DFT results

[PBE] ordered PtGe0.25Si0.75 (Pm, #6), +2.4% [100] uniaxial strain, lateral dimensions fixed: average DOS within approximately ±0.2 eV of the Fermi level = 0.247 states/eV per atom, strain energy Es = 6.560 meV atom⁻¹, applied uniaxial stress (σ > 0 for tension) = 5.167 GPa
[PBE] Al5InWO12 (P1, #1), +1% (001) biaxial strain: mh* (harmonic average over directions) = 3.141 m_e, strain energy Es = 1.622 meV atom⁻¹, avg. in-plane stress (+ = tension) = 2.765 GPa